DFT results

We ran HSE on ordered Mg0.25Cd0.25Zn0.5S in Cm and found that its bulk modulus is 66 GPa.
We ran PBEsol+D3(BJ) on KAlSnO4 in I-4 and found that its theoretical smallest direct gap is 3.235 eV.